DFT results

1. chalcopyrite CuGaSe2 (I-42d), Ga(Cu) defect, growth conditions giving the lowest defect formation energy: r2SCAN with HSE06 band edges defect formation energy of the +2 charge state for E_F at the valence band edge -0.21 eV, defect formation energy of the 0 charge state for E_F at the valence band edge 1.97 eV
2. LaPt2B (P6222), V(Pt)^{×} defect, Pt-rich limit: r²SCAN formation energy before relaxation 2.83 eV, change in total magnetic moment 0.0 Bohr magnetons
3. orthorhombic Bi2Se3, Se(i) defect: r2SCAN+rVV10 with HSE06 band edges (remark: further charges may be stable) emission FWHM at 300 K for hole capture in charge state -2 0.34 eV
4. SnH5C2PO3 (Cc): r2SCAN+rVV10 theoretical electronic band gap of a single layer 4.41 eV, theoretical lowest single-layer direct bandgap 4.48 eV, theoretical monolayer bandgap with SOC 4.38 eV
5. Ge4Te3Se (P2/c), (10-1) surface, ending in Ge4Te3Se over Ge4Te3Se, from the bulk band edges: r2SCAN+rVV10 valence band maximum below the vacuum level 4.2 eV
6. La2MoO5 (I4/m): r2SCAN+U cell volume per atom 15 Å³ per atom
7. cubic In2O3, V(In)-H(i): r²SCAN association energy for V(In)′′′ + H(i)^{•} → (V(In)-H(i))′′ (positive means attraction) 2.64 eV
8. La3AgSiS7 (P63), Si(S) defect, 6c site (0.09, 0.26, 0.52), most favorable growth conditions for this defect: r2SCAN with HSE06 band edges (remark: further charges may be stable) defect formation energy of the -2 charge state for E_F at the valence band edge 7.65 eV
9. Ca2Fe3O8(-111) surface (P-1), O termination above O and O: r2SCAN+U mean in-plane tensile surface stress 1.2 N/m
10. Y0.75Ga1.25Se3 (Cc), random substitutional alloy: r²SCAN (remark: The cell didn't keep the structure that is given, since its atoms moved up to 2.6 Å from their sites, so its values are those of a distorted form) mixing enthalpy ΔH_mix -28.6 meV atom⁻¹, symmetric Margules parameter W -0.305 eV per shared site, mass per unit volume 4.76 g/cm³, (V − V_Vegard)/V_Vegard -8.7 %
11. BiAlS3(001) surface (P21/c), S termination above Al, from the bulk band edges: r2SCAN+rVV10 electron affinity 3.8 eV
12. La4SiAs2(211) surface (I-42d), half a plane of La termination above 2 La and SiAs and, on the other side, half a plane of La termination above 2 La and 2 As: r2SCAN+rVV10 average surface energy 1.14 J/m2, mean direction-averaged surface stress (tensile positive) 0.7 N/m
13. periclase (MgO), Na(Mg)-V(Mg): PBE0 E(0/+) - E_VBM 0.68 eV, E(-/0) - E_VBM 1.03 eV, E(2-/-) - E_VBM 1.73 eV, E(3-/2-) - E_VBM 2.14 eV
14. Ba2GaSbS5(011) surface (Pnma), BaS termination above SbS2: r2SCAN+rVV10 S surface-atom displacement along the outward normal, referenced to the slab center -0.05 Å, Ba surface-atom displacement along the outward normal, referenced to the slab center -0.19 Å
15. orthorhombic V2O5 (Pmmn), C(O) defect, site 2a: 0.25 0.25 0.01: DD-RSH-CAM (remark: further charges may be stable) E(3+/4+) - E_VBM 1.37 eV, E_CBM - E(3+/4+) 3.11 eV, E(+/3+) - E_VBM 3.81 eV, E_CBM - E(+/3+) 0.67 eV
16. ordered Hf0.5Zr0.5O2 (Pc), W(Hf)-H(i), ordered mixed crystal: r²SCAN (remark: some electrons of W_Hf–H_i(-5) may be the host's own; W_Hf–H_i(-5) may not be converged; the host may rearrange around W_Hf–H_i(-5); some electrons of W_Hf(-4) may be the host's own) association energy for W(Hf)′′′′ + H(i)′ → (W(Hf)-H(i))′′′′′ (positive means attraction) 0.23 eV